Simulation summary

Sc3AlO6 (Cm) | MACE-MPA-0 (machine-learned potential) | lowest optical phonon at the zone centre (negative if imaginary): -59.19 cm⁻¹
SnSiGe2O8 (P2/m), applied [001]–[010] shear of +3.38% | rigid-ion Morse (force field) | lowest optical phonon at the zone centre (negative if imaginary): -113.7 cm⁻¹
L10 FePd (P4/mmm) | DFT-PBE | lowest optical phonon at the zone centre (negative if imaginary): 173.4 cm⁻¹
BeCdNCl (P3m1), pressure: 10 GPa | DFT-PBEsol | lowest optical phonon at the zone centre (negative if imaginary): 74.31 cm⁻¹
Zr2CN (P4/mmm), on the lattice of Ti2CN | DFT-PBEsol | lowest optical phonon at the zone centre (negative if imaginary): 265.4 cm⁻¹
MgHgS2 (R3m), ε_biax = -3% in the (0001) plane | PET-MAD-S 1.6 (machine-learned potential) | lowest optical phonon at the zone centre (negative if imaginary): 42.20 cm⁻¹
tungsten(VI) oxide (Cmcm) | PBE+D3(BJ) | lowest optical phonon at the zone centre (negative if imaginary): -49.20 cm⁻¹ | mean electronic relative permittivity: 5.061; vs experimental value: WO3 (P21/c): electronic permittivity 5 (300 K)
CaPCl (I4mm) | PET-OMat-S (machine-learned potential) | lowest optical phonon at the zone centre (negative if imaginary): -70.92 cm⁻¹
cubic perovskite cesium lead fluoride, ε_biax = +0.75% in the (001) plane | PBE+D3 (remark: doubtful) | lowest optical phonon at the zone centre (negative if imaginary): 20.58 cm⁻¹
CsRbPtCl6 (F-43m), pressure: 2 GPa | DFT-PBEsol | lowest optical phonon at the zone centre (negative if imaginary): 62.88 cm⁻¹
GaAlPSb (R3m), ε_biax = -3% in the (10-10) plane | PET-OMat-S (machine-learned potential) | lowest optical phonon at the zone centre (negative if imaginary): 55.94 cm⁻¹
Ca2ZnF6 (Immm) | SevenNet-0 (machine-learned potential) | lowest optical phonon at the zone centre (negative if imaginary): -47.20 cm⁻¹
AlBNAs (P-6m2), at 3 GPa | PBE+D3 | lowest optical phonon at the zone centre (negative if imaginary): -65.21 cm⁻¹
Ge3Si (P63mc), +3% shear strain between [0001] and [1-100] | PET-MAD-S 1.6 (machine-learned potential) | lowest optical phonon at the zone centre (negative if imaginary): 52.75 cm⁻¹
HgSe2 (Pa-3), cell parameters taken from HgS2 | PBE+D3(BJ) | lowest optical phonon at the zone centre (negative if imaginary): -35.96 cm⁻¹
InLi3H8N4 (I-4) | PET-MAD-S 1.6 (machine-learned potential) | lowest optical phonon at the zone centre (negative if imaginary): -119.9 cm⁻¹
TiAgAl2 (P4/mmm) | PET-OMat-S (machine-learned potential) | lowest optical phonon at the zone centre (negative if imaginary): 139.1 cm⁻¹
PbSnHf2O6 (P4/mmm) | DFT-PBEsol | lowest optical phonon at the zone centre (negative if imaginary): -157.3 cm⁻¹
RuCuAl2 (P4/mmm), -2% biaxial strain in the (100) plane | DFT-PBEsol | lowest optical phonon at the zone centre (negative if imaginary): 153.8 cm⁻¹
Na2InSn (P63/mmc) | MACE-MPA-0 (machine-learned potential) | lowest optical phonon at the zone centre (negative if imaginary): -39.57 cm⁻¹
RuAl2 (I4/mmm) | DFT-PBEsol | lowest optical phonon at the zone centre (negative if imaginary): 252.2 cm⁻¹
Hf3ZrO8 (Pmm2), pressure: 4 GPa | MACE-MPA-0+D3(BJ) (machine-learned potential) | lowest optical phonon at the zone centre (negative if imaginary): 84.38 cm⁻¹
SiWS5 (I4mm) | PET-OMAD-S (machine-learned potential) | lowest optical phonon at the zone centre (negative if imaginary): -137.3 cm⁻¹
Li2Ca4HgCd (R-3m) | PET-MAD-S 1.6 (machine-learned potential) | lowest optical phonon at the zone centre (negative if imaginary): 48.48 cm⁻¹
MoPb2 (P6222) | DFT-PBE | lowest optical phonon at the zone centre (negative if imaginary): 43.79 cm⁻¹
SiGe (R-3m), +0.5% biaxial strain in the (0001) plane | Tersoff (force field) | lowest optical phonon at the zone centre (negative if imaginary): 124.3 cm⁻¹
rocksalt barium telluride (Fm-3m), -1.5% uniaxial strain parallel to [111] | DFT-PBEsol | lowest optical phonon at the zone centre (negative if imaginary): 95.37 cm⁻¹ | mean electronic relative permittivity: 6.379 | long-wavelength refractive index (mean over directions): 2.526; vs experimental value: unstrained BaTe (cubic, Fm-3m): refractive index 2.44 (at 589 nm, 298 K); unstrained BaTe (rock-salt, Fm-3m): electronic permittivity 5.66
YSc2InN4 (I4/mmm) | DFT-r2SCAN (remark: doubtful: two programs disagree under PBEsol) | lowest optical phonon at the zone centre (negative if imaginary): 143.2 cm⁻¹
WMoSe4 (P-6m2) | PBE+D3(BJ) | lowest optical phonon at the zone centre (negative if imaginary): 28.22 cm⁻¹ | mean electronic relative permittivity: 13.71 | long-wavelength refractive index (mean over directions): 3.703
α-zirconium (P63/mmc) | WC | lowest optical phonon at the zone centre (negative if imaginary): 65.11 cm⁻¹
Ba2GaSbO6 (P4/mmm) | DFT-PBEsol | lowest optical phonon at the zone centre (negative if imaginary): 101.1 cm⁻¹
rock-salt TiN (Fm-3m), +3.6% biaxial strain in the (001) plane | GFN1-xTB (tight binding) | lowest optical phonon at the zone centre (negative if imaginary): 198.5 cm⁻¹